Computed values

crystal  space group  case  theory  remark  result  expt.
α-cristobalite SiO₂(101) with 4.9 F atoms per nm²  -  ligand transfer F* + GeCl4 → Cl* + GeFCl3, which hands Cl to a top Si atom (originally bonded to 3 O and 1 F), surface area of 1.63 nm² per cell  transition-state theory on ωB97M-V//r²SCAN+rVV10 with a CCSD(T) cluster correction  r2SCAN+rVV10 missed its lab check on barriers  log10 of the gas-surface reaction rate per open site in s⁻¹ at 1 Torr and 150 °C, gas phase as the initial state -23.5; log10 of the gas-surface reaction rate per open site in s⁻¹ at 1 Torr and 250 °C, gas phase as the initial state -18.8; log10 of the gas-surface reaction rate per open site in s⁻¹ at 1 Torr and 350 °C, gas phase as the initial state -15.7; log10 of the rate constant (s⁻¹) from the adsorbed state at 150 °C -16.3; log10 of the rate constant (s⁻¹) from the adsorbed state at 250 °C -11.0; log10 of the rate constant (s⁻¹) from the adsorbed state at 350 °C -7.3  -
polar-oriented GaN with Si₃N₄ overlayers  -  Si atom (bonded to 1 H at 1.48 Å and 3 N at 1.75 to 1.80 Å; 1.0 Å into the amorphous Si3N4 from the interface at the N face (000-1) of GaN) in a stack  PBEsol ΔSCF on HSE06 geometries  atoms' shifts narrowly missed their lab check; one small model of the interface; the frozen core made Si's shifts 12% too large in test molecules  Si 2p core-electron binding energy shift (ΔCEBE), with the a-Si₃N₄ interior average set to zero -0.23 eV; initial-state Si 2p core-level shift with respect to the average line position inside the a-Si₃N₄ -0.18 eV; final-state contribution to the Si 2p core-level shift relative to the mean line inside the amorphous Si₃N₄ -0.05 eV  -
fluorinated monoclinic HfO₂(1̄11) surface (18.3 F/nm²)  -  surface F atom (bonded to Hf; 0.5 Å below the adsorbate-free surface's top heavy atom) beside intact adsorbed MoO2Cl2, coverage 0.76 × 10¹⁴ cm⁻²  PBEsol ΔSCF on r²SCAN+rVV10 geometries  its lab check passed, but had no case like this; the surface is metastable, as it has a lower form; a bond of the surface opens  BE(F 1s) relative to E_vac of the surface prior to adsorption (single-line experimental calibration) 691.04 eV  -
In_n (n = 6) on O-precovered Ru(0001) (¼ ML O in hcp hollows, 2×2 periodicity)  -  lowest in energy among the flat-lying isomers  r²SCAN+rVV10  the slab's magnetism may be an artefact  minimum In-In interatomic distance in the cluster 3.13 Å; shortest interatomic distance to O in the surface 2.47 Å; net Bader charge of the cluster 2.14 e; total Hirshfeld spin moment of the cluster 0.0 Bohr magnetons; adhesion energy from a single-point free-cluster reference at the supported geometry (positive if bound) 12.07 eV  -
Mo cluster with 2 atoms on H-covered Si(110), at one H per top Si atom  -  putative ground state, reactive adsorption included  r²SCAN+rVV10  this method missed its lab check; it reacts with the surface, and a lower structure may well be missing  average adatom–adatom binding energy per atom of the cluster, isolated-adatom reference (positive = attractive) 0.34 eV; E/atom above the bulk metal 2.70 eV; Eb/n relative to isolated gas-phase atoms (positive = bound) 3.29 eV  -
the gas-phase reaction Si(SiMe3)(OMe)3 → Si(OMe)3 + SiMe3  -  -  ωB97M(2)//PBE0-D3(BJ)  -  bond dissociation enthalpy, ΔH_298 343.6 kJ/mol  -
excess Ti atom in non-crystalline W₂C  -  seeded in the largest open-volume sites and relaxed, site-averaged  RPBE on r²SCAN geometries  the same calculation in r2SCAN missed its lab check; a learned potential made the glass; the glass settled further at some sites; other atoms move most in some hops; some hops end in hardly any well; single hops understate the barrier to diffusion  activation energy of the lowest-barrier elementary jump 3.04 eV; solution energy at the saddle point of the lowest-barrier hop, relative to bulk Ti 2.30 eV  -
gallium monoarsenide  F4̄3m  As knock-on, 4-fold coordinated by Ga, 144 atoms in the cell, 0 K, knock-on direction ≈3° from [1̄1̄1̄] and 3° from an outward bond vector, Ga atom 2.5 Å ahead and 0.1 Å off that line, one run with recoil energy 10.9 eV  r²SCAN molecular dynamics  -  t(E_pot,max) 218.8 fs; distance between the recoiling atom and its original site at the time of maximum PE 0.08 Å; minimum As–As pair separation r_min attained in the simulation box 3.12 Å; minimum As–Ga distance reached in the cell 1.76 Å; minimum Ga–Ga pair separation r_min attained in the simulation box 2.53 Å  -
reactant-complex minimum on the gas-phase potential energy surface for the addition MoO₂Cl₂ + N₂H₄ → MoO(NH₂NH)(OH)Cl₂  -  total electron spin 0  ωB97X-D3(BJ)  -  S − S(separated reactants) at 298 K and 1 bar -166.0 J/(mol K); total Hirshfeld charge of the reactant 1 fragment -0.28 e  -
a-InGaZnO (In:Ga:Zn = 1:4:1)  -  O atom (neighbours Ga at 1.86 Å (which has 4 O), Zn at 2.05 Å (4 O), Zn at 2.10 Å (5 O), Ga at 2.14 Å (5 O); 5.52 Å from the defect) at an O vacancy holding one H (charge 0; as H on metal; the missing O was bonded to 2 Ga; nearest metals Ga at 1.8 Å, Ga at 2.5 Å, Zn at 2.7 Å, Ga at 2.8 Å and Zn at 3.0 Å)  LAK on r²SCAN geometries  a learned potential made the glass; this form is never the stable one in HSE06  local s spin magnetization inside the PAW sphere 0.007 electrons; p-projected spin density integrated over the atomic PAW sphere 0.070 electrons  -
4H-carborundum  P6₃mc  Ni_Si defect, 4H polytype, charge +1, spin 1/2, on the hexagonal site of Si, about Cs symmetry, nucleus: Si with 4 C at 1.87 to 1.89 Å, 3.13 Å from the atom with the most spin, mean of 2 alike  DD-PBE0 on HSE06 geometries  the isotropic part lacks core polarization  A_iso(²⁹Si) -12.5 MHz; anisotropic ²⁹Si hyperfine constant b (A∥ = a + 2b) -2.14 MHz  -
gas-phase dissociation Mo(CO)4(CNMe)⁻ → Mo(CO)3(CNMe)⁻ + CO  -  CNMe: methyl isocyanide  ωB97M-V//ωB97X-D3(BJ)  not checked against measurements  dissociation energy at 0 K 1.72 eV  -
aqueous cleavage of the Si-O bond of Si(OH)3-OB(OH)3⁻ (a cluster model of borosilicate glass) by HF with H3O⁺  -  1 M pre-complexed etchant, +3 explicit H2O, associative route  B3LYP-D4/C-PCM  this method missed its lab check  Gibbs free energy increase at 25 °C between the two points that define the ωB97M-V barrier 59.8 kJ/mol  -
the reaction COOH* → CO2* + H* on Mo(110) precovered with 10.7 O per nm²  -  1.12 nm² cell  harmonic transition-state theory on rev-vdW-DF2  this method missed its lab check on clean surfaces' barriers; the layer rearranges into a lower form than its reference; the layer has a lower arrangement that the search missed; the barrier may be far too high, as the path may not begin at the reactant's lowest pose; the layer rearranges into a higher form than its reference, and a lower one may exist  300 °C reverse rate constant per site at unit coverages, log10(k/s⁻¹) 2.0  -
copper  Fm3̄m  (111) cleavage through a layer of substitutional Pd on Cu sites, Γ_Pd = 4.52 nm⁻² (1 per 4 primitive 2D cells), cell charge q = 0, cleaved between atomic planes spaced by 2.06 Å  PBEsol on rescaled r²SCAN geometries  not checked against measurements  change in rigid work of separation per Pd atom relative to the pure crystal -0.08 eV; σ_max of the rigid traction–separation curve (estimated at the r²SCAN peak position) 23.7 GPa; relative shift of the maximum traction from the pure-crystal value, estimated at the opening of maximum traction in r2SCAN 0.1 %  -
O-deficient site (V_O) with added S close to the a-HfO₂/a-InGa₃Zn₂O₈ interface  -  distance from interface 1 into the amorphous HfO₂: 0.2 Å  r²SCAN  one site in one model; a metastable level in HSE06; the glass itself may hold the carrier; includes a wider rearrangement of the stack; its depth differs with its charge; the same calculation in HSE06 missed its lab check  ε(+3/+2) − E_VBM, a-InGa₃Zn₂O₈ 0.95 eV  -
clean (100) facet of TiN  -  ordered monolayer of the thiol C12H26S (R-SH → RS* + ½ H2, R = dodecyl)  optB88-vdW on rev-vdW-DF2 geometries  not checked against measurements; a small difference, which magnifies errors  incremental reaction energy per added molecule (3.20 → 3.74 nm⁻², negative if exothermic) -2.4 eV; incremental reaction energy per added molecule (3.74 → 4.48 nm⁻², negative if exothermic) -3.1 eV  -
vanadium disilicide (101̄1) surface  P6₂22  outer planes as cut: VSi/V/VSi/Si at depths of 0.0/0.6/1.1/1.7 Å  optB88-vdW//rev-vdW-DF2  not checked against measurements  E_vac − EF 4.29 eV  VSi2 (P6222): work function = 3.2 eV (298 K)
gas-phase reaction Sn(OiPr)4 + H2O → Sn(OH)(OiPr)3 + iPrOH  -  -  r²SCAN-D4//PBE0-D3(BJ)  not checked against measurements; the saddle lies below the separated products; the reactants first form a complex; the barrier from the reactants' complex may be much higher  HTS − ΣH(separated reactants) at 298 K, one step -21.7 kJ/mol  -
Σ7 (321)[-111] symmetric tilt grain boundary in fcc Au  -  -  RPBE  the same calculation in r2SCAN missed its lab check  grain boundary energy per unit area 0.289 J/m²  -
indium gallium zinc oxide  P2/m  vanadium substituting for gallium, ordered cation arrangement, net magnetization 0 μB (q = +2), 1 μB (q = +1)  HISS + one-dimensional multiphonon theory with HSE06 coupling  from an extrapolated curve; other routes probably dominate; such values missed their lab check badly, and real capture can be far faster  direct multiphonon-emission cross section for conduction-band electron capture at 300 K, q = +2 9.9e-21 cm²  -
Ni/h-BN (one Ni atom, pristine unsupported monolayer)  -  -  r²SCAN+rVV10  this method missed its lab check  binding energy at the most stable site, relative to the free atom (positive = bound) 0.66 eV; relative energy of the permeation transition state (reference: isolated atom) 4.52 eV; energy relative to bulk Ni at its deepest site 4.19 eV; transition-state energy of through-layer migration, bulk nickel as reference 9.37 eV  -
amorphous Al2O3 with 7.2 OH per nm²  -  reaction O-H* + MoCl5 → O-MoCl4* + HCl at a full inhibitor layer of 1,2,4-triazole (bound by triazole + OH* → C2H2N3* + H2O; 2.7 per nm²), 1.11 nm² cell  r²SCAN+rVV10  one patch of a glass that a learned potential made; the slab has a lower form  H–Cl distance of the forming or breaking bond in the activated complex 1.49 Å; Mo–O distance of the forming or breaking bond in the activated complex 1.89 Å; O–H distance of the forming or breaking bond in the activated complex 1.29 Å; Mo–Cl distance of the forming or breaking bond in the activated complex 2.69 Å  -
(110)-oriented Si with an otherwise H-saturated surface  -  reaction SiH2CH3* + H* → SiH2* + CH4(g) (elimination from an adsorbed fragment; the group's CH3 leaves with the other site's H) at two bonded surface atoms (Ge-SiH2CH3 and Ge-H), in-plane supercell area of 1.25 nm²  r²SCAN+rVV10  not checked against measurements  activation barrier (from the start of the path) 2.56 eV  -
disilicon dinitride oxide  Cmc2₁  nearest-neighbor O_N–v_N pair, charge +1, spin 1/2, about C1 symmetry, nucleus: N with 3 Si at 1.71 to 1.74 Å, 4.7 Å from the atom with the most spin  HSE  this charge is never the stable one  p-projected spin magnetization within the atom's PAW sphere 0.038 electrons  -
antipolar orthorhombic (Pbca) HfO2 with Zr on 25% of the cation sites  -  stress-free, one quasi-random Hf24Zr8O64 cell  HSE06 on r²SCAN+rVV10 geometries  -  calculated bandgap (counting any defect levels) 5.78 eV  -
non-crystalline In-Ga oxide of metal composition In:Ga = 1:2  -  O atom (bonded to 2 In and 1 Ga at 1.87 to 2.15 Å), undefected host, quenched structure no. 2  LAK on r²SCAN geometries  such values missed their lab check; a learned potential made the glass  NQCC C_Q for ¹⁷O 3.84 MHz  -
electron-induced loss of a singly charged bromine cation from gas-phase SnOBr leaving neutral SnO and 2 free electrons  -  -  r²SCAN-D4//ωB97X-D3(BJ)  not checked against measurements  thermochemical threshold at 0 K 13.41 eV  -
carbon-doped oxide (SiCOH) with one CH3 for every three Si (amorphous Si₃₀C₁₀O₅₅H₃₀ model)  -  one CO2 molecule, lowest-energy solute site in one amorphous cell, centred 3 Å from the nearest atom of the solute-free host, minimum solute–host separation r(O–H) = 2.72 Å  r²SCAN+rVV10  not checked against measurements; the glass is a bond-switching model  solution energy E_sol (gas-phase reference, negative = bound) -0.41 eV; zero-point vibrational energy (ZPVE) correction to the solution energy 0.02 eV  -
gas-phase reaction Zr(NMe2)(OMe)3 → Zr(NMe2)(OMe)2 + OMe  -  -  ωB97M-V//PBE0-D3(BJ)  not checked against measurements  bond dissociation enthalpy, ΔH_298 464.0 kJ/mol; Gibbs free energy of reaction at 298 K and 1 bar 415 kJ/mol; Gibbs free energy of reaction at 500 K and 1 bar 378 kJ/mol; Gibbs free energy of reaction at 700 K and 1 bar 342 kJ/mol  -
a free-standing (001) film of 6 cation layers cut from polar orthorhombic (Pca21) ZrO2  -  polar axis c, with 1 NH3 taken up on each face per 27 Å² cell, faces named by its polarization as cut  r²SCAN+rVV10  not checked against measurements; the film left that phase as it relaxed, and what it became depends on the search; rough, as the bare film leaves this phase  reaction energy per NH₃ taken up by the bare film (negative if exothermic) -1.397 eV  -
monoclinic HfO2(010) between TiN(001) electrodes  -  O atom (bonded to 3 Hf at 2.08 to 2.23 Å; 2.3 Å from the defect's centre; 3.6 Å into the monoclinic HfO2(010) from the electrode's outer plane) at H on O's site (1.8 Å into the monoclinic HfO2(010) from the electrode's outer plane) in a stack  LAK ΔSCF on r²SCAN geometries  atoms' shifts narrowly missed their lab check; one small model of the interface; the stack has a lower, rebuilt form; the oxide's binding energies are probably too high  EB(O 1s) relative to EF, calibrated to one measured peak 531.16 eV  -